{"compound": "gas-phase reaction Ta(NEt)(OiPr)3 → Ta(NEt)H(OiPr)2 + Me2CO", "method": "transition-state theory on CCSD(T)//PBE0-D3(BJ)", "remark": "not checked against measurements; the saddle lies below the separated products", "log10 of the first-order rate coefficient at the high-pressure limit, in s⁻¹, at 200 °C": -8.0, "log10 of the first-order rate coefficient at the high-pressure limit, in s⁻¹, at 300 °C": -4.2, "log10 of the first-order rate coefficient at the high-pressure limit, in s⁻¹, at 400 °C": -1.6}
{"compound": "tantalum disilicide (TaSi2)", "space_group": "P6222", "system": "Si vacancy (VSi)", "method": "r2SCAN + dilute-defect thermodynamics", "remark": "this method missed its lab check on diffusion in compounds", "apparent defect formation energy at 300 °C, stoichiometric composition [eV]": 2.00, "E_f^eff (300 °C, 0.2 at.% excess Si) [eV]": 3.00, "E_f^eff (300 °C, 0.2 at.% excess Ta) [eV]": 0.87}
{"compound": "unsupported (0001) nanosheet of 3 cation layers taken from the wurtzite polymorph of GaN (P6_3mc)", "system": "bare, faces named by its polarization as cut", "method": "r2SCAN+rVV10", "remark": "not checked against measurements; the film left that phase as it relaxed, and what it became depends on the search", "excess normal force per unit width per face along the 3.19 Å cell edge (positive in tension) [N/m]": -5.81, "surface excess stress per side of the slab, at right angles to the 3.19 Å cell axis (negative if compressive) [N/m]": -5.81, "magnitude of the shear component of the excess stress per face along the 3.19 Å axis [N/m]": 0.01}
{"compound": "porous organosilicate glass (SiCOH) with two methyl groups to three Si (modelled as Si27C18O45H54)", "system": "one He atom", "method": "transition-state theory on PBE0-D3(BJ) on r2SCAN+rVV10 geometries", "remark": "not checked against measurements; the glass is a bond-switching model; may be far too high, as there is hardly a barrier; uncertain by an order of magnitude or more; a real film may be far more permeable; in some cells the top is approximate, as no saddle converged", "log10 P (P in mol m⁻¹ s⁻¹ Pa⁻¹, dilute gas, 25 °C, median of 5 cells)": -11.7, "log10 P (P in mol m⁻¹ s⁻¹ Pa⁻¹, dilute gas, 200 °C, median of 5 cells)": -11.8, "log10 P (P in mol m⁻¹ s⁻¹ Pa⁻¹, dilute gas, 400 °C, median of 5 cells)": -11.7}
{"compound": "bare Si(100), with buckled dimers (p(2×2))", "system": "reaction Ge2H6 → GeH2(GeH3)* + H*, 1.18 nm² cell", "method": "r2SCAN+rVV10", "dTS(Ge–Si) of the bond formed in the reaction [Å]": 3.18, "dTS(H–Si) of the bond formed in the reaction [Å]": 1.87, "Ge–H separation at the saddle point for the bond that breaks [Å]": 1.65, "lower bound on ν_imag of the transition state [cm⁻¹]": 74}
{"compound": "the reaction CpH* → (Cp)* + H* on Al/Ni-terminated NiAl(110)", "method": "r2SCAN+rVV10//rev-vdW-DF2", "remark": "the same calculation in rev-vdW-DF2 missed its lab check", "Ea from the adsorbed reactant [eV]": 0.86, "apparent activation energy relative to the gas-phase reactant [eV]": -0.08}
{"compound": "[In(C6H5O)(H2O)5]2+ (solvent: water)", "system": "octahedral, singlet, ligand bound by 1 phenolic O; ligand, in any protonation state: phenolate", "method": "ωB97M-V/SMD//B3LYP-D4 with no outer waters", "Wiberg bond order from In to the ligand's phenolic O": 0.52, "lowest In–O(H2O) WBI": 0.30, "highest Wiberg bond index (WBI) between In and a coordinated water molecule": 0.31}
{"compound": "amorphous Ga2O3 (a-Ga2O3)", "system": "Ga atom (bonded to 5 O; to 4 O without the defect; 3.55 Å from the defect) at an O vacancy holding one H (charge -1; as H on metal; the missing O was bonded to 3 Ga; nearest metals Ga at 1.3 Å, Ga at 1.6 Å, Ga at 2.6 Å, Ga at 3.5 Å and Ga at 3.5 Å)", "method": "LAK on r2SCAN geometries", "remark": "such values missed their lab check; a learned potential made the glass; metals trap two of the electrons, and in HSE06 such forms are almost never as stable as charge +1", "⁷¹Ga NMR quadrupolar coupling parameter C_Q [MHz]": 31.6}
{"compound": "wurtzite-structure Al0.67Sc0.33N with 4.17% of its cation sites occupied by In", "system": "zero stress, single Al30Sc16In2N48 SQS, monodomain state", "method": "HSE", "remark": "the same calculation in r2SCAN+rVV10 missed its lab check", "piezoelectric strain coefficient d33 [pm/V]": 22.2, "piezoelectric strain coefficient d31 [pm/V]": -8.0, "piezoelectric strain coefficient d15 [pm/V]": -2.4, "effective thin-film piezoelectric constant d33,f, clamped in plane, along c [pm/V]": 11.95}
{"compound": "CCHCHCCCHCC(ads) on Ir(211)", "method": "RPBE//rev-vdW-DF2", "remark": "the same calculation in rev-vdW-DF2 missed its lab check", "formation energy relative to CH4(g) and H2(g) [eV]": 11.24}
{"compound": "dissociation of Mo(NH)(CO)* into Mo(NH)* and CO* on Mo/N-terminated β-Mo2N(001)", "method": "harmonic transition-state theory on optB88-vdW//rev-vdW-DF2", "remark": "the same calculation in rev-vdW-DF2 missed its lab check on barriers; the program warned about an electronic state; an earlier saddle may be higher", "common logarithm of the rate constant of the back reaction in s⁻¹ per site, at 300 °C and unit coverages": 10.9}
{"compound": "isolated As⁰–Br⁰ atom pair", "system": "lowest electronic state found, relative to the separated-atom limit", "method": "scalar-relativistic LDA", "remark": "not checked against measurements", "potential energy of interaction with the atoms 0.25 Å apart [eV]": 11648.3, "potential energy of interaction with the atoms 0.3 Å apart [eV]": 7504.9, "potential energy of interaction with the atoms 0.35 Å apart [eV]": 5010.8, "potential energy of interaction with the atoms 0.4 Å apart [eV]": 3501.6, "potential energy of interaction with the atoms 0.45 Å apart [eV]": 2496.7, "potential energy of interaction with the atoms 0.5 Å apart [eV]": 1822.4}
{"compound": "hexagonal cadmium monosulfide", "system": "substitutional Cu impurity at the Cd site (CuCd)", "method": "HSE", "remark": "a charge may not be stable; a lower state may be missing; this method missed its lab check on levels", "luminescence band width at 300 K for capture of an electron by the defect with charge 0 [eV]": 0.29}
{"compound": "V_O in a-In-Ga-O (In:Ga = 1:5)", "system": "average over sites", "method": "HISS + transition-state theory with r2SCAN prefactors", "remark": "a learned potential made the glass; not checked against measurements", "log10(k/s⁻¹) for the lowest-barrier vacancy jump at 100 °C, q = +2": 2.3, "log10(k/s⁻¹) for the lowest-barrier vacancy jump at 250 °C, q = +2": 5.4, "log10(k/s⁻¹) for the lowest-barrier vacancy jump at 400 °C, q = +2": 7.1}
{"compound": "otherwise H-covered 4H-SiC(000-1) with bilayer steps", "system": "reaction SiH3* + H* → SiH2* + H2(g) (elimination from an adsorbed fragment; the group's H leaves with the other site's H, and its Si atom bonds to that site) at an atom of a step's edge and a top atom bonded to it (Si-SiH3 and C-H), 2.62 nm² cell", "method": "r2SCAN+rVV10", "d(H–H) at the TS (bond formed) [Å]": 1.13, "transition-state interatomic distance of the Si–C bond made in the reaction [Å]": 1.94, "transition-state interatomic distance of the Si–H bond broken in the reaction [Å]": 1.76, "transition-state interatomic distance of the C–H bond broken in the reaction [Å]": 1.40, "lower bound on the magnitude of the imaginary frequency at the transition state [cm⁻¹]": 1445}
{"compound": "gas-phase dissociative ionization e⁻ + (SiMe2OMe)2O → CH3Si(O)(CH3)OCH3 + SiMe2(OMe)⁺ + 2 e⁻", "system": "parent molecule: 1,3-dimethoxytetramethyldisiloxane", "method": "ωB97M-V//ωB97X-D3(BJ)", "remark": "not checked against measurements", "thermochemical threshold at 0 K [eV]": 11.94}
{"compound": "chlorine solute at the Σ11[1-10](113) symmetrical tilt grain boundary in face-centered cubic rhodium", "system": "solute concentration at the boundary of 1 atom/0.84 nm²", "method": "RPBE", "remark": "only its sign in r2SCAN was checked against measurements", "Rice-Wang change in cleavage work per impurity atom (negative when embrittling), impurity left in place on cleavage [eV]": -4.04}
{"compound": "thermal ALD cycle Ni(CH2CHCH2)2 → purge → SiH3CH3 → purge for NiSi2 on the Si-terminated (111) surface of NiSi2", "system": "doses: 10 Pa for 2 s then 100 Pa for 10 s, with 5 s purges", "method": "a mean-field microkinetic model on rev-vdW-DF2 (worse than guessing on published processes)", "remark": "this model missed its lab check; growth from the precursor alone may be false; the model has no sink for the precursor's carbon, so any that stays limits growth; saturation is unsure, as dense layers rebuild the surface; unlimited, CVD-like growth from an endless supply of gas, off the film's composition, with solid C favoured", "net growth per cycle of nickel at a deposition temperature of 300 °C [atoms/nm²]": 8.5, "net growth per cycle of silicon at a deposition temperature of 300 °C [atoms/nm²]": 3.9, "net growth per cycle of nickel at a deposition temperature of 400 °C [atoms/nm²]": 800, "net growth per cycle of silicon at a deposition temperature of 400 °C [atoms/nm²]": 18}
{"compound": "charge-compensated Y/Ce co-doped polar orthorhombic ZrO2 (Pca2_1) with Y on 6.25% and Ce on 3.12% of cation sites and vacancies on 1.56% of O sites", "system": "zero stress, one Zr29Y2CeO63 special quasirandom structure (SQS)", "method": "r2SCAN+rVV10", "ρ [g cm⁻³]": 5.983, "effective polar phonon frequency ω_eff [cm⁻¹]": 293}
{"compound": "amorphous HfO2 film surface with an areal OH density of 6.7/nm²", "system": "reaction O-[C3H7Cl2Si]* + Hf(NMe2)4 → O-Hf(NMe2)3* + [C3H7Cl2Si]NMe2* (Hf(NMe2)4 = tetrakis(dimethylamido)hafnium) at a full inhibitor layer of trichloro(propyl)silane (bound by Si(nPr)Cl3 + H* → SiC3H7Cl2* + HCl; 2.5 per nm²), 1.19 nm² supercell, gas pressure 10 Pa", "method": "transition-state theory on rev-vdW-DF2//r2SCAN+rVV10", "remark": "not checked against measurements; one patch of a glass that a learned potential made; other bonds change too; with estimated vibrations", "log10 of net reaction events per site per second at 150 °C, disregarding competing reactions": -30.8, "log10 of net reaction events per site per second at 250 °C, disregarding competing reactions": -26.2, "log10 of net reaction events per site per second at 350 °C, disregarding competing reactions": -23.3}
{"compound": "single F adatom on a freestanding 1T-PtSe2 monolayer", "method": "r2SCAN+rVV10", "remark": "such values missed their lab check", "donor level (+1/0) above Ev [eV]": 0.32, "donor ionization energy (+1/0) [eV]": 1.26, "vacuum-aligned ε(+1/0) [eV]": -5.63, "acceptor ionization energy (0/-1) [eV]": 1.00, "acceptor level (0/-1) below Ec [eV]": 0.58, "vacuum-aligned ε(0/-1) [eV]": -4.95}
{"compound": "aluminium (Al)", "space_group": "Fm-3m", "system": "Pt at a substitutional site (PtAl)", "method": "r²SCAN", "remark": "the same calculation in PBEsol missed its lab check", "relaxation volume ΔV_rel [Å3]": -5.0, "biaxial strain coefficient of the formation energy, (111) plane, tensile strain positive [meV/%]": 34, "strain derivative of the defect formation energy under uniaxial tension along [100] [meV/%]": 10}
{"compound": "gaseous Ta(NEtMe)", "system": "name: (ethylmethylamido)tantalum", "method": "ωB97M-V//ωB97X-D3(BJ)", "remark": "not checked against measurements", "vertical EA [eV]": 0.08, "adiabatic electron affinity (EA_a) [eV]": 0.17, "anion vertical electron detachment energy (VEDE) [eV]": 0.24}
{"compound": "gaseous Te2", "system": "name: ditellurium", "method": "ωB97M-V//ωB97X-D3(BJ)", "remark": "not checked against measurements", "AIE [eV]": 8.20, "vertical EA [eV]": 2.08, "anion vertical electron detachment energy (VEDE) [eV]": 2.25}
{"compound": "gas-phase negative-ion formation process NiO + e⁻ → O⁻ + Ni", "method": "ωB97M-V//ωB97X-D3(BJ)", "remark": "not checked against measurements; unsure, as CCSD(T) disagrees; the double hybrid and the other functionals disagree", "thermochemical threshold at 0 K [eV]": 2.17}
{"compound": "α-quartz silicon(IV) oxide", "system": "substitutional B impurity at the Si site (BSi), charge -1, atom: Si with 4 O at 1.58 to 1.64 Å, 2.9 Å from the defect", "method": "HSE06 ΔSCF on r2SCAN geometries", "remark": "such values missed their lab check; the frozen core may make Si's shifts 10 to 20% too large", "ΔEB(Si 2p) relative to the perfect crystal [eV]": -1.22}
{"compound": "bare β-Si3N4(0001)", "system": "Cl atom (bonded to Si of the surface) of reacted SiMe3Cl (split into C3H8Si (on N and Si), H (on N) and Cl (on Si)), coverage 0.67 per nm²", "method": "HSE06 ΔSCF on r2SCAN+rVV10 geometries", "remark": "not checked against measurements; the surface is metastable, as it has a lower form; other products may be lower", "Cl 2p3/2 BE shift (ref. Si-bonded Cl in TMCS gas) [eV]": -0.56}
{"compound": "gas-phase dissociative ionization e⁻ + SiH(OEt)3 → SiH(OEt)2 + OEt⁺ (rearranged) + 2 e⁻", "method": "r2SCAN-D4//ωB97X-D3(BJ)", "remark": "not checked against measurements", "thermochemical threshold at 0 K [eV]": 11.28}
{"compound": "HCl(ads) on Mo(110)", "method": "r2SCAN+rVV10//rev-vdW-DF2", "remark": "the same calculation in rev-vdW-DF2 missed its lab check; some starts fell apart, so it may be short-lived", "surface binding energy of the adsorbate, Eb (negative if bound) [eV]": -0.43}
{"compound": "V_O with added S near the a-Al2O3/a-InGaZnO4 interface", "system": "2.4 angstroms inside the InGaZnO4 (amorphous) from interface 1", "method": "HISS", "remark": "one site in one model; a nearby site is lower; a lower state of another sort isn't counted; a lower structure may be missing; includes a wider rearrangement of the stack; not checked against measurements", "passivation reaction energy (negative if exothermic) exchanging atoms with orthorhombic S8 (Fermi level at mid-gap of amorphous InGaZnO4) [eV]": -1.35, "ΔE_rxn for passivation from H2S releasing H2 (exothermic negative), at mid-gap EF of amorphous InGaZnO4 [eV]": -0.85}
{"compound": "W at the hcp Ru Σ7 (21-30)[0001] symmetric tilt GB", "system": "solute concentration at the boundary of 1 atom/0.61 nm²", "method": "r²SCAN", "remark": "this method missed its lab check", "E_seg,min (from a bulk Ru substitutional site, negative if bound) [eV]": -0.34}
{"compound": "(001)-oriented tetragonal PbZr0.5Ti0.5O3 film (P4mm) sandwiched between shorted oxygen-terminated RuO2(101) electrodes", "system": "11 cation planes thick, ending in PbO, ordered alloy, rutile RuO2 strained to fit the film, single domain", "method": "r2SCAN+rVV10", "remark": "not checked against measurements; the electrode is strained by up to 5.5%; an interface reacted", "out-of-plane zero-field polarization of the structure at the film center [μC/cm²]": 74.1, "D at the film center [μC/cm²]": 71.9, "out-of-plane strain ε33 at the film's midplane (reference: bulk at the same in-plane lattice) [%]": -1.2}